{"formula": "BaF5Ti", "sg": "C2/c, monoclinic", "case": "point defect H_i^×, 42-atom supercell", "xc": "DFT-r2SCAN", "largest host-atom relaxation distance [Å]": 1.128}
{"formula": "Al2CaPd4Y", "sg": "P-6m2, hexagonal", "case": "point defect Ta_Y, 1 in every 4 substituted", "xc": "DFT-r2SCAN", "energy of substitution [eV]": 2.5}